r²SCAN+SOC run on intermetallic Au2Cu (No. 139), substitutional silver on the gold site, 1 out of 18 (remark: doubtful: it includes the strain energy of another functional's geometry) finished: substitution energy = 0.0 eV